HISS gives oxygen vacancy with incorporated selenium near the interface between amorphous Al<sub>2</sub>O<sub>3</sub> and the amorphous InGaZnO<sub>4</sub> beneath it (distance from interface 1 into the amorphous Al<sub>2</sub>O<sub>3</sub>: 0.6 Å) (remark: one site in one model; a lower structure may be missing; includes a wider rearrangement of the stack; not checked against measurements) a detachment energy of selenium as a free atom, with the charge state staying at +2 of -0.05 eV and an energy released on binding a free Se atom, with the Fermi level at the conduction-band minimum of amorphous InGaZnO<sub>4</sub> of 1.42 eV.